First-principles data

Within DFT-PBEsol, gallium scandium nitride (GaSc<sub>5</sub>N<sub>6</sub>) in P-6m2, #187 (remark: without LO-TO splitting) is found to have a highest Γ-point phonon frequency of 683 cm⁻¹.